Computed values

* (110)-oriented Ac2Cu2O5 surface in C2/m, #12, 7.8 Å slab: MACE-MPA-0 (machine-learned potential) surface energy 0.84 J/m²
* MgZn3Se2Te2 in P3m1, Sb substituting for Zn (next to 1 Se and 3 Te), 1 in 12: DFT (LDA) (remark: doubtful: it includes the strain energy of another functional's geometry) substitution energy 2.51 eV
* HgIn4SeTe2 in P2/m, #10, neutral Se monovacancy, 32-atom simulation cell, with respect to the elemental phases: DFT-HSE06 (remark: doubtful: it includes the strain energy of another functional's geometry) formation energy 1.36 eV
* Mo6IrCu in Pm-3, neutral Mo vacancy, 32-atom cell: r²SCAN+SOC density of states within about 0.4 eV of the Fermi level 0.898 states/eV per atom
* AsGeSc4Te2 in P2/m, #10, neutral Sc monovacancy (next to 2 As, 1 Ge and 3 Te), 32-atom simulation cell, with respect to the elemental phases: DFT-HSE06 (remark: doubtful: it includes the strain energy of another functional's geometry) formation energy 2.56 eV
* Nb3Pd in Pm-3n, #223, neutral Nb monovacancy, periodic cell with 32 atoms: r²SCAN+SOC density of states within about 0.4 eV of the Fermi level 0.970 states/eV per atom
* (100)-oriented FeNiPdPt surface in I-4m2, #119, 5.7 Å slab: BEEF-vdW work function 5.04 eV
* Ge2Si5Sn in P3m1, #156, neutral interstitial Ge, periodic cell with 48 atoms: DFT-r2SCAN density of states within about 0.4 eV of the Fermi level 0.203 states/eV per atom
* AgAuCaSr in F-43m, #216: MACE-MPA-0 (machine-learned potential) formation energy -0.52 eV per atom
* Al2N6NbW3 in R3, #146: MACE-MPA-0 (machine-learned potential) formation energy -0.59 eV per atom
* (100)-oriented AuHf2Ni2 surface in P4/mbm, #127, 3.5 Å slab: PBEsol+DMFT largest lasting moment of a d shell in the paramagnet 0.055 μB, largest instantaneous moment of a d shell 1.044 μB, mass enhancement of the quasiparticles 1.110
* Ba3O in Cmme, (110) surface, 6.0 Å film: DFT-r2SCAN mean distance to the nearest neighbour 2.841 Å, distance between the film's outermost nuclei 4.962 Å, shortest distance between two atoms 2.254 Å
* Sb3Ti5, (101) film, roughly 7 angstroms thick: DFT-HSE06 density of states within about 0.2 eV of the Fermi level 0.508 states/eV per atom
* (101)-oriented VW surface in P4/nmm, #129, 8.2 Å slab: r²SCAN+SOC (remark: doubtful: it includes the strain energy of another functional's geometry) surface energy 3.30 J/m²
* Rb2GeF6 in P63mc, neutral Rb interstitial, 36-atom cell, from the pure elements: DFT-PBEsol formation energy 1.00 eV
* (100)-oriented Mo6Ti surface in Fmmm, #69, 4.7 Å slab: DFT-r2SCAN surface energy 3.23 J/m²